Calculated properties

| Compound | Symmetry | System | Functional | Remark | Result |
|---|---|---|---|---|---|
| monoclinic HfO2 | P21/c | La on Hf's site | HSE06 | - | (1+/1−) transition level above the valence band 0.79 eV; (1+/1−) transition level below the conduction band 4.92 eV |
| Ag2CdSnS4 | Pc | S vacancy, site 2a at 0.37 0.15 1.0 | DD-RSH-CAM | further charges may be stable | (2+/0) transition level above the valence band 0.51 eV; (2+/0) transition level below the conduction band 1.56 eV |
| Cu2ZnSiSe2S2 | No. 5 | Li-on-Zn substitution | r2SCAN with HSE06 band edges | - | (0/1−) acceptor level above the valence band 0.11 eV; (0/1−) acceptor level below the conduction band 1.95 eV |
| Ca2BiVO6 | No. 36 | interstitial H | r2SCAN with HSE06 band edges | further charges may be stable | (1+/1−) transition level above the valence band 2.89 eV; (1+/1−) transition level below the conduction band 1.32 eV |
| BiScO4 | No. 65 | O vacancy, site 4g at 0.31 0 0 | r2SCAN with HSE06 band edges | further charges may be stable | (2+/1+) double donor level above the valence band 1.21 eV; (2+/1+) double donor level below the conduction band 0.54 eV; (1+/0) donor level above the valence band 1.31 eV; (1+/0) donor level below the conduction band 0.43 eV |
| Au(SeO3)Cl | No. 2 | S-on-Cl substitution, site 2i at 0.27 0.2 0.43 | DD-RSH-CAM | - | (1+/0) donor level above the valence band 1.87 eV; (1+/0) donor level below the conduction band 2.06 eV; (0/1−) acceptor level above the valence band 3.39 eV; (0/1−) acceptor level below the conduction band 0.55 eV |
| HfSe3 | No. 11 | F-on-Se substitution, site 2e at 0.74 0.25 0.45 | HSE06 | - | (1+/0) donor level above the valence band 0.90 eV; (1+/0) donor level below the conduction band 0.04 eV |
| Ba2NdSbO6 | No. 148 | Si-on-Sb substitution | HSE06 | 4f levels left out | (0/1−) acceptor level above the valence band 1.35 eV; (0/1−) acceptor level below the conduction band 4.38 eV |
| benitoite-type BaSnSi3O9 | - | Al-on-Sn substitution | r2SCAN with HSE06 band edges | further charges may be stable | (0/1−) acceptor level above the valence band 1.88 eV; (0/1−) acceptor level below the conduction band 3.92 eV |
| RbOH·H2O | Cmc21 | O vacancy, site 4a at 0 0.47 0.1 | r2SCAN with HSE06 band edges | further charges may be stable | (2+/0) transition level above the valence band 3.01 eV; (2+/0) transition level below the conduction band 3.13 eV |
| alpha-SnSe | Pnma | Li on Sn's site | DD-RSH-CAM | - | (0/1−) acceptor level above the valence band 0.00 eV; (0/1−) acceptor level below the conduction band 0.96 eV |
| MgZn2Se3 | Cc | Al on Zn's site, site 4a at 0.0 0.42 0.0 | r2SCAN with HSE06 band edges | - | (1+/0) donor level above the valence band 2.75 eV; (1+/0) donor level below the conduction band 0.03 eV |
| sapphire (Al2O3) | - | La-on-Al substitution adjacent to interstitial Cu | HSE06 | La_Al–Cu_i(+4) may not be converged | (4+/3+) transition level above the valence band 0.01 eV; (4+/3+) transition level below the conduction band 8.10 eV |
| delafossite AgScO2 | - | Cl-on-O substitution | r2SCAN with HSE06 band edges | further charges may be stable | (1+/1−) transition level above the valence band 3.05 eV; (1+/1−) transition level below the conduction band 0.46 eV |
| Sr3AlSb3 | No. 64 | Al vacancy | r2SCAN+rVV10 with HSE06 band edges | further charges may be stable | (1+/1−) transition level above the valence band 0.12 eV; (1+/1−) transition level below the conduction band 0.91 eV; (1−/2−) double acceptor level above the valence band 0.42 eV; (1−/2−) double acceptor level below the conduction band 0.61 eV; (2−/3−) triple acceptor level above the valence band 0.64 eV; (2−/3−) triple acceptor level below the conduction band 0.39 eV |
| PbUO4 | No. 57 | Fe-on-U substitution | HSE06 | - | (1−/2−) double acceptor level above the valence band 0.36 eV; (1−/2−) double acceptor level below the conduction band 2.78 eV; (2−/3−) triple acceptor level above the valence band 0.71 eV; (2−/3−) triple acceptor level below the conduction band 2.42 eV; (3−/4−) transition level above the valence band 2.63 eV; (3−/4−) transition level below the conduction band 0.51 eV |
| anosovite-type Ta3N5 | - | Ge-on-Ta substitution, site 8f at 0 0.13 0.56 | DD-RSH-CAM | - | (3+/2+) triple donor level above the valence band 1.03 eV; (3+/2+) triple donor level below the conduction band 1.33 eV |
| Pd(IO3)2 | Pbca | Cl on O's site, site 8c at 0.12 0.68 0.61 | DD-RSH-CAM | - | (1+/0) donor level above the valence band 2.56 eV; (1+/0) donor level below the conduction band 1.74 eV; (0/1−) acceptor level above the valence band 2.76 eV; (0/1−) acceptor level below the conduction band 1.54 eV |
| HgCdTe2 | P3m1 | In on Cd's site | DD-RSH-CAM | - | (1+/0) donor level above the valence band 0.87 eV; (1+/0) donor level below the conduction band 0.00 eV |
| m-ZrO2 | - | Hf-on-Zr substitution adjacent to a N-on-O substitution | HSE06 | Hf_Zr–N_O(+5) may not be converged | (5+/4+) transition level above the valence band 0.86 eV; (5+/4+) transition level below the conduction band 4.35 eV |
| C20H14O2 | No. 2 | C vacancy, site 2i at 0.25 0.27 0.47 | DD-RSH-CAM | - | (1+/0) donor level above the valence band 0.66 eV; (1+/0) donor level below the conduction band 4.29 eV |
| Y3Cu3Sb4 | No. 220 | Zr-on-Y substitution | HSE06 | - | (1+/0) donor level above the valence band 0.63 eV; (1+/0) donor level below the conduction band 0.00 eV |
| Si | - | interstitial vanadium | r2SCAN | - | (2+/1+) double donor level above the valence band 0.20 eV; (1+/0) donor level above the valence band 0.55 eV |
| chalcopyrite CuAlTe2 | - | Al antisite on the Te site | HSE06 | - | (1+/0) donor level above the valence band 0.47 eV; (1+/0) donor level below the conduction band 1.79 eV; (0/1−) acceptor level above the valence band 1.13 eV; (0/1−) acceptor level below the conduction band 1.13 eV; (1−/2−) double acceptor level above the valence band 1.74 eV; (1−/2−) double acceptor level below the conduction band 0.53 eV |